| Formula | Space group | System | Method | Result |
|---|---|---|---|---|
| Ta2Re2STe7 | P3m1, #156 | on the lattice of V2Re2STe7 | rVV10 | DOS within ~0.4 eV of EF 0.770 states/eV per atom; near-EF spin polarization 7.00 %; largest single-site spin moment (m_max) 0.403 Bohr magnetons |
| In6NSb2PAs2 | Cm, #8 | - | TM | DOS within ~0.4 eV of EF 0.139 states/eV per atom |
| intermetallic CoPt6Pd5 | Cmmm, #65 | - | r2SCAN | DOS within ~0.4 eV of EF 1.113 states/eV per atom; near-EF spin polarization -19.60 %; largest single-site spin moment (m_max) 2.302 Bohr magnetons |
| Sc3As2Bi | P63/mmc, #194 | - | HSE06 | DOS within ~0.4 eV of EF 0.228 states/eV per atom |
| NbMo2Pt2Si6 (niobium molybdenum platinum silicide) | Cm, #8 | - | r²SCAN+SOC | DOS within ~0.4 eV of EF 0.466 states/eV per atom |
| Ga3NSb2 | P3m1, #156 | - | WC | DOS within ~0.4 eV of EF 0.220 states/eV per atom |
| intermetallic Co15AgSn4 | P4/mmm, #123 | - | LDA | DOS within ~0.4 eV of EF 1.610 states/eV per atom; near-EF spin polarization -62.75 %; largest single-site spin moment (m_max) 1.647 Bohr magnetons |
| intermetallic Ta2IrNi8 | C2/m, #12 | +0.75% biaxial strain in the (001) plane | r2SCAN | DOS within ~0.4 eV of EF 0.977 states/eV per atom; energy relative to the unstrained structure 1.571 meV per atom; mean in-plane stress σ∥ (positive = tensile) 2.758 GPa |
| Ta11NbCr4 | Pm-3m | +1% uniaxial strain along [111] | PBEsol | DOS within ~0.4 eV of EF 1.202 states/eV per atom; energy relative to the unstrained structure 0.571 meV per atom; uniaxial stress (tension positive) 1.249 GPa |
| Y2BiTe | Fd-3m | - | r2SCAN | DOS within ~0.4 eV of EF 0.413 states/eV per atom; total-energy difference E − E(ordered R-3m) -0.021 meV per atom |
| intermetallic Sr3Rh7Cu2 | R-3m, #166 | at 10 GPa | HSE06 | DOS within ~0.4 eV of EF 0.607 states/eV per atom |
| WCrSi4C6 | P3m1, #156 | - | vdW-DF2 | DOS within ~0.4 eV of EF 0.260 states/eV per atom; near-EF spin polarization 9.17 %; largest single-site spin moment (m_max) 1.946 Bohr magnetons |
| intermetallic Pd9Ni2Au | P4/mmm, #123 | at 9 GPa | r2SCAN | DOS within ~0.4 eV of EF 1.159 states/eV per atom; near-EF spin polarization -46.73 %; largest single-site spin moment (m_max) 1.009 Bohr magnetons |
| intermetallic AgSnBi | P-43m, #215 | - | WC | DOS within ~0.4 eV of EF 0.524 states/eV per atom |
| intermetallic ScNi3Ga2 | P63/mmc, #194 | -1% uniaxial strain along [0001] | PBEsol | DOS within ~0.4 eV of EF 0.504 states/eV per atom; energy relative to the unstrained structure 0.628 meV per atom; uniaxial stress (tension positive) -1.681 GPa |
| CoRu5Sn6 | C2/m | - | HISS | DOS within ~0.4 eV of EF 0.245 states/eV per atom; near-EF spin polarization -16.15 %; largest single-site spin moment (m_max) 1.920 Bohr magnetons |